Computed values

Crystal & Space group & Case & Method & Remark & E_vac − EF [eV] & expt. \\
\hline
Mg3Sc & - & (111) film, about 8 Å thick, with Pd for the outermost Mg & PBE & - & 3.6 & - \\
bcc iron & - & (110) face, film thickness 4.0 Å & PBE & - & 4.8 & work function 5.05 eV (bcc, single crystal, (110) face) \\
Li3Ga2 & R-3m & (0001) surface, 13.8 Å film & PBEsol & - & 4.3 & - \\
SbNbSe4 & - & Pb substituting for Sb in a sheet, under +3% of biaxial strain in its plane, 25% Pb & PBEsol & - & 5.6 & - \\
SnBiSbTe4 & No. 160 & free-standing 2D crystal, 2 ML & LDA & doubtful & 4.5 & - \\
2H-niobium disulfide & - & free-standing 2D crystal, 1 ML & PBE+D3(BJ) & - & 6.1 & - \\
MnZn3 & No. 194 & (0001) face, film thickness 8.7 Å & PBE & - & 4.3 & - \\
orthorhombic cobalt ditelluride & No. 58 & (010) face, film thickness 12.6 Å & PBE & - & 4.8 & - \\
AgSc & - & film with its surfaces parallel to the (110) planes, thickness ~7 Å, Mg replacing the outermost Sc atoms & PBEsol & - & 3.8 & - \\
BiSbSe3 & - & neutral vacancy on the bismuth sublattice in a sheet, calculated in a cell of 20 atoms & LDA & doubtful & 6.1 & - \\
ordered ZrPCl0.5Br0.5 & - & germanium replacing phosphorus (site 1 of 2) in a sheet, doped with 12.5% germanium, biaxially strained in-plane by -2% & PBEsol & doubtful & 4.0 & - \\
NaYBi & No. 139 & (100) face, film thickness 7.2 Å & PBEsol & - & 3.3 & - \\
titanium carbide (TiC) & - & film with its surfaces parallel to the (001) planes, thickness ~11 Å, Zr replacing the outermost Ti atoms & PBEsol & - & 3.6 & - \\
ZrNb3C4 & R-3m & (11-20) surface, 4.8 Å film & r²SCAN & - & 3.7 & - \\
manganese sulfide (MnS) & - & film with its surfaces parallel to the (001) planes, with a thickness of about 12 Å & PBEsol & not the ground state & 4.0 & - \\
tantalum carbide (TaC) & - & film with its surfaces parallel to the (110) planes, thickness ~9 Å, Hf replacing the outermost Ta atoms & PBEsol & - & 3.4 & - \\
Ni2GeSi & Pmc21 & (010) surface, 5.7 Å film & PBE & - & 4.3 & - \\
NiCuAl2 & No. 8 & (010) face, film thickness 8.7 Å & PBE & - & 4.4 & - \\
ordered Rb0.5K0.5Re2As2 & No. 12 & (010) face, film thickness 4.0 Å & LDA & - & 4.3 & - \\
Ta3Cu & No. 221 & (111) face, film thickness 4.6 Å & r²SCAN & - & 4.6 & - \\
MnP-type vanadium arsenide & - & (100) face, film thickness 11.7 Å & PBEsol & - & 4.8 & - \\
ordered NbS0.5Se1.5 & - & free-standing 2D crystal & r2SCAN+rVV10 & - & 5.8 & - \\
VTeSe & No. 156 & free-standing 2D crystal, 1 ML & PBE+D3(BJ) & doubtful & 4.9 & - \\
ordered Ta0.5Nb0.5As0.5P0.5 & No. 44 & (100) face, film thickness 8.3 Å & LDA & - & 4.9 & - \\